Computed values

HSE06 predicts that C on Si's site with added F near the interface of nitrided SiO2 on the polar faces of 4H-SiC (3.2 Å into the 4H-SiC from interface 1, the Si face, (0001), of 4H-SiC against nitrided SiO2) (remark: one site in one model; this method missed its lab check) has an isotropic C-13 HFC of the atom with the most spin, q = 0 of 132.8 MHz.